First-principles data

We ran MACE-MPA-0 (machine-learned potential) on KRuF2Cl2 in P4/mmm and found that its bulk modulus is 49 GPa.
We ran r2SCAN on W2RuPt2Si4 in P3m1 and found that its density is 10.89 g/cm³, its mean distance to the nearest neighbour is 2.488 Å, its lattice constant a is 3.992 Å, its lattice constant c is 10.73 Å and its mean distance from the Pt site to its 8 nearest neighbours is 2.574 Å.